When Ba3Ag2Bi4 (space group C2/m) is calculated with r2SCAN+rVV10, the volume-normalized absorption cross section of a small nanosphere in water (400–700 nm) is 14 μm²/μm³ and the volume-normalized absorption cross section of a small nanosphere in water (700–1350 nm) is 6.0 μm²/μm³.
We ran r2SCAN+rVV10 on RaAcAgS3 (space group C2/m) and found that its energy spacing of the two uppermost valence bands is 0.15 eV.
We ran r2SCAN on CaFe$_2$As$_2$ (Ca122) (space group #139) and found that its Fe 3d electron count per atom (filled states) is 6.7, its occupied Fe 3d band centre relative to E$_F$ is -3.00 eV, its As 4s electron count per atom (filled states) is 1.7, its occupied As 4s band centre relative to E$_F$ is -11.71 eV, its As 4p electron count per atom (filled states) is 4.3 and its occupied As 4p band centre relative to E$_F$ is -3.74 eV.
When Sc2Rh3In2 (space group R-3m) is calculated with r2SCAN (remark: metallic, and in good metals electrons carry most of the heat), the electronic heat conductivity λ$_e$ at room temperature by the Wiedemann–Franz–Lorenz law is 53 W/(m·K), the B/G ratio is 2.94, the compressional wave velocity is 4.75 km s⁻¹, the sound velocity v$_T$ (shear mode) is 2.30 km s⁻¹, the Debye sound velocity v$_D$ is 2.58 km s⁻¹, the characteristic Debye temperature Θ is 292 K and the minimum lattice thermal conductivity is 0.75 W/(m·K).
We ran r2SCAN on Y$_2$Ni$_3$PdSi$_4$ (space group #115) and found that its ΔE$_f$ is -0.9 eV atom⁻¹.
We ran HSE06 on Ca$_2$InCl$_5$ (space group #63) and found that its computed lowest direct bandgap is 4.83 eV and its computed energy gap including spin-orbit interaction is 4.36 eV.
When C$_5$H$_8$IN$_3$ (space group #14) is calculated with r2SCAN+rVV10, the C 2p electron count per atom (filled states) is 2.6, the carbon 2p band centre (filled states only, valence band top at zero) is -6.09 eV, the H 1s electron count per atom (filled states) is 0.6, the hydrogen 1s band centre (filled states only, valence band top at zero) is -6.69 eV, the N 2p electron count per atom (filled states) is 3.3 and the nitrogen 2p band centre (filled states only, valence band top at zero) is -5.42 eV.
When C$_4$H$_{12}$CoN$_2$O$_6$S$_2$ (space group #14) is calculated with r2SCAN+rVV10 shifted to the HSE06 gap, the zero-frequency electronic refractive index is 1.59, the electronic dielectric constant is 2.52, the 589 nm refractive index is 1.60, the long-wavelength Δn is 0.023, the birefringence at 589 nm is 0.023 and the Abbe number V$_d$ is 88.
When half-Heusler GdNiBi is calculated with r2SCAN, the mean Gd spin magnetic moment including the spin polarization it induces is 7 μB.
We ran r2SCAN on Ca$_4$PdAu (space group #123) and found that its bulk elastic modulus is 37 GPa.
We ran r2SCAN on Y$_3$Zn$_2$Si$_4$ (space group #12) and found that its mean imaginary part of the interband dielectric function from 800 to 2500 nm is 23.
When LaYPdCu (space group #216) is calculated with r2SCAN, the average La Bader charge is 1.29 e, the average Y Bader charge is 1.57 e, the average Pd Bader charge is -1.70 e and the average Cu Bader charge is -1.16 e.
When Ca$_3$La$_2$Pd$_4$ (space group #14) is calculated with r2SCAN, the Bader volume averaged over Ca sites is 14.6 Å³, the Bader volume averaged over La sites is 25.1 Å³ and the Bader volume averaged over Pd sites is 33.1 Å³.
When Y$_4$PTe$_2$Se (space group #10) is calculated with r2SCAN+rVV10, the shear modulus G is 46.2 GPa, the Young's modulus E is 115 GPa, the negative ratio of transverse to axial strain is 0.25, the density is 5.75 g/cm³, the bulk modulus of elasticity is 75.9 GPa and the universal anisotropic index is 1.1.
We ran r2SCAN on TmBi2O4I (space group P4/mmm) (remark: 4f levels left out) and found that its rate of change of the band gap with pressure is 107 meV/GPa, its computed hydrostatic deformation potential of the gap (dE_g/dlnV) is -7.35 eV, its computed derivative of the smallest direct gap with respect to ln V is -8.15 eV and its bulk modulus of elasticity is 68.4 GPa.
We ran r2SCAN+rVV10 on PtSnBi3 (space group C2/m) and found that its ΔE$_f$ is -0.1 eV atom⁻¹.